Mo substituting for Si at the (211) twin boundary in C11b MoSi2, one antisite atom per 0.85 nm²; r2SCAN (remark: not checked against measurements); E_seg,min (from a substitutional site in bulk MoSi2, negative if bound) -3.14 eV